First-principles data

Compound; Space group; Functional; Result
CoNi3Y2; R-3m; r²SCAN + SOC; "orbital moments (spins along [0.05 0.10 1], Ni) 0.015 μB; orbital moments (spins along [0.05 0.10 1], Co) 0.084 μB"
HfMn2Te4; C2/m; r²SCAN + SOC; "orbital moments (spins along [0.07 0 1], Mn) 0.041 μB; orbital moments (spins along [1 0 0.71], Mn) 0.028 μB"